Simulation summary

crystal	symmetry	system	method	remark	result	observed
trigonal ZrTa₂Se₄Te₂	P3m1, #156	-	rev-vdW-DF2	-	formation enthalpy -0.79 eV/atom	-
monoclinic VHf₂SSe₅	Cm, #8	-	r2SCAN+D3(BJ)	-	volume 23.0 A^3/atom	-
tetragonal TiTa₄Hf₅ intermetallic	P4/mmm, #123	-	r2SCAN-L	-	formation enthalpy 0.19 eV/atom	-
trigonal Zr₂TiSe₃Te₃	P3m1, #156	at 1.5 GPa	r2SCAN+D3(BJ)	-	lattice constant a 3.772 Å; c-axis lattice parameter 18.85 Å; mass density 6.077 g/cc; average nearest-neighbor distance 2.725 Å; shortest Zr–X distance (X in the first shell) 2.659 Å; d_max from Zr to its first coordination shell 2.885 Å	-
triclinic C₁₀H₇Sb₃	P1̄, #2	-	rVV10	-	computed lowest direct bandgap 0.725 eV	-
Sn3As4	P-43m	at 2 GPa	MS2	-	reciprocal of the direction-averaged inverse hole effective mass 0.342 m₀	-
cubic cobalt monogermanide	-	-	BLYP	doubtful: it includes the strain energy of another functional's geometry	formation enthalpy 0.09 eV/atom	-
GaAl6Sb4As3	R3m	+1.5% biaxial strain in the (0001) plane	HSE06 hybrid DFT	-	computed lowest direct bandgap 0.935 eV; strain-induced change in total energy 5.192 meV/atom; ⟨σ_∥⟩ (tension positive) 1.986 GPa	-
YV2Ru3	P4/mmm	-	MS-B86bl	doubtful: it includes the strain energy of another functional's geometry	formation enthalpy -0.29 eV/atom	-
hexagonal lanthanum nickel silicide La₂NiSi₃	P6̄2m, #189	-	PET-OMat-S (machine-learned potential)	-	K_0 78 GPa	-
MgZrN2	I41/amd	-	DFT (PBEsol)	-	Debye temperature from elastic constants 755.1 K	-
rhombohedral Cd₄HgSTe₄	R3m, #160	-	HISS	-	computed lowest direct bandgap 1.046 eV; reciprocal of the direction-averaged inverse hole effective mass 0.218 m₀	-
orthorhombic silver gold sulfide AgAuS	Ima2, #46	P1 order with 50% unlike pairs	HSE06+D3	-	computed E_g 1.00 eV	-
tetragonal TaAl intermetallic	P4/mmm, #123	-	HLE17	-	N(E) within ~0.2 eV of E_F 0.454 states/eV per atom; average v_F 5.509 10⁵ m/s	-
orthorhombic hafnium titanium molybdenum silicide HfTiMo₂Si₄	Pmm2, #25	-	r2SCAN meta-GGA	-	computed E_g 0.00 eV	-
hexagonal potassium cerium fluoride K₂CeF₆	P6̄2m, #189	-	PBEsol+U	-	computed lowest direct bandgap 2.359 eV	-
rhombohedral yttrium thallium selenide YTlSe₂	R3̄m, #166	-	DFT (PBEsol)	-	VRH shear modulus G 26.10 GPa; Young's modulus (Voigt–Reuss–Hill average) 65.59 GPa; elastic modulus C11 78.85 GPa; elastic modulus C12 22.52 GPa; elastic modulus C13 30.92 GPa	-
Co3Si	Pm-3m	spins alternating (111) planes	MS1	-	volume 10.7 A^3/atom	-
orthorhombic Ti₄MoGeSi₂	Cmcm, #63	-	HISS	-	N(E) within ~0.4 eV of E_F 0.473 states/eV per atom	-
monoclinic VO₂ (vanadium(IV) oxide)	C2/m, #12	on the lattice of MnO2	HSE06 hybrid DFT	-	maximum site-projected spin moment 0.889 μB	-
tetragonal AgBiTe₂ (silver bismuth ditelluride)	P4/mmm, #123	-	r2SCAN+rVV10	-	computed E_g 0.00 eV	AgBiTe2 (rocksalt (B1), Fm-3m): band gap 0.3 eV
hexagonal Ti₆Al₃C₂N	P6₃22, #182	+1.5% biaxial strain in the (0001) plane	MGGAC	-	N(E) within ~0.4 eV of E_F 0.369 states/eV per atom	-
trigonal ZrPt₄S₄Se₆	P3m1, #156	-	DFT-LDA	-	N(E) within ~0.4 eV of E_F 0.179 states/eV per atom	-
rhombohedral Ag₃Cu₂NiIn₂ intermetallic	R3m, #160	at 10 GPa	r2SCAN meta-GGA	-	volume 14.9 A^3/atom	-